First-principles data

Q: What does r2SCAN+rVV10 give for a gain peak (mostly the scissor of OH2 bonded to Y) in the infrared difference spectrum (after less before, reacting groups only, field normal to the surface, 20 cm-1 line width) of the step Y-O-H* + HfCl4 → Y-O-HfCl3* + HCl (earlier: YCp3 binds at O-H and loses Cp as CpH, then H2O replaces the grafted group's Cp with OH, releasing CpH (twice)) on low-cristobalite SiO2(101) (single-silanol coverage: 4.9 nm⁻²) (1.6 nm² cell) (remark: not checked against measurements; one OH had gained or lost an atom beforehand, which the equation doesn't show; noisy force constants; the product may have lower forms)?
A: The gain in integrated IR intensity per cell, taken as that of one line of matching height is 21 km/mol.